First-principles data

5-layer stack of H-MoTe2 in AbA BcB AbA BcB CaC stacking, stacking notation starts at the bottom, capitals mark anions; rev-vdW-DF2 (remark: not checked against measurements); electrostatic potential offset of layer 2 relative to layer 1 (averaged over each layer's atoms, layers labelled from the bottom): -43.4 mV; electrostatic potential offset of layer 3 relative to layer 2 (averaged over each layer's atoms, layers labelled from the bottom): 51.2 mV; electrostatic potential offset of layer 4 relative to layer 3 (averaged over each layer's atoms, layers labelled from the bottom): -55.7 mV; electrostatic potential offset of layer 5 relative to layer 4 (averaged over each layer's atoms, layers labelled from the bottom): -65.9 mV
6-layer stack of MoS2 in AbA BcB CaC AbA BcB AbA stacking, stacking notation starts at the bottom, capitals mark anions; HSE06 on r2SCAN+rVV10 geometries (remark: not checked against measurements); electrostatic potential offset of layer 2 relative to layer 1 (averaged over each layer's atoms, layers labelled from the bottom): -43.1 mV; electrostatic potential offset of layer 3 relative to layer 2 (averaged over each layer's atoms, layers labelled from the bottom): -51.3 mV; electrostatic potential offset of layer 4 relative to layer 3 (averaged over each layer's atoms, layers labelled from the bottom): -51.8 mV; electrostatic potential offset of layer 5 relative to layer 4 (averaged over each layer's atoms, layers labelled from the bottom): -50.8 mV; electrostatic potential offset of layer 6 relative to layer 5 (averaged over each layer's atoms, layers labelled from the bottom): 42.1 mV
5-layer stack of InSe in AbbA BccB CaaC BccB AbbA stacking, stacking notation starts at the bottom, capitals mark anions; rev-vdW-DF2 (remark: not checked against measurements); electrostatic potential offset of layer 2 relative to layer 1 (averaged over each layer's atoms, layers labelled from the bottom): 12.5 mV; electrostatic potential offset of layer 3 relative to layer 2 (averaged over each layer's atoms, layers labelled from the bottom): -7.2 mV; electrostatic potential offset of layer 4 relative to layer 3 (averaged over each layer's atoms, layers labelled from the bottom): 7.2 mV; electrostatic potential offset of layer 5 relative to layer 4 (averaged over each layer's atoms, layers labelled from the bottom): -12.5 mV
a 5-layer stack of MoSe2 in AbA BcB CaC BcB AbA stacking, sites lettered from the bottom, anions in capitals; rev-vdW-DF2 (remark: not checked against measurements); electrostatic potential offset of layer 2 relative to layer 1 (averaged over each layer's atoms, layers labelled from the bottom): -43.5 mV; electrostatic potential offset of layer 3 relative to layer 2 (averaged over each layer's atoms, layers labelled from the bottom): -52.1 mV; electrostatic potential offset of layer 4 relative to layer 3 (averaged over each layer's atoms, layers labelled from the bottom): 52.1 mV; electrostatic potential offset of layer 5 relative to layer 4 (averaged over each layer's atoms, layers labelled from the bottom): 43.5 mV
3-layer stack of α-In2Se3-type Ga2Se3 (fourfold side up) in AcBbA BaCcB CbAaC stacking, stacking notation starts at the bottom, capitals mark anions; optB86b-vdW (remark: not checked against measurements; rough, as the gap is nearly or fully closed); electrostatic potential offset of layer 2 relative to layer 1 (averaged over each layer's atoms, layers labelled from the bottom): 493.3 mV; electrostatic potential offset of layer 3 relative to layer 2 (averaged over each layer's atoms, layers labelled from the bottom): 557.4 mV
6-layer WS2 film with stacking AbA BcB AbA CaC AbA BcB, lettered from the bottom, stacking notation starts at the bottom, capitals mark anions; optB86b-vdW (remark: not checked against measurements); electrostatic potential offset of layer 2 relative to layer 1 (averaged over each layer's atoms, layers labelled from the bottom): -48.8 mV; electrostatic potential offset of layer 3 relative to layer 2 (averaged over each layer's atoms, layers labelled from the bottom): 56.9 mV; electrostatic potential offset of layer 4 relative to layer 3 (averaged over each layer's atoms, layers labelled from the bottom): 57.3 mV; electrostatic potential offset of layer 5 relative to layer 4 (averaged over each layer's atoms, layers labelled from the bottom): -57.4 mV; electrostatic potential offset of layer 6 relative to layer 5 (averaged over each layer's atoms, layers labelled from the bottom): -64.4 mV
a 3-layer stack of α-In2Se3-type In2S3 (fourfold side up) in AcBbA BaCcB CbAaC stacking, sites lettered from the bottom, anions in capitals; rev-vdW-DF2 (remark: not checked against measurements; rough, as the gap is nearly or fully closed); electrostatic potential offset of layer 2 relative to layer 1 (averaged over each layer's atoms, layers labelled from the bottom): 712.1 mV; electrostatic potential offset of layer 3 relative to layer 2 (averaged over each layer's atoms, layers labelled from the bottom): 742.1 mV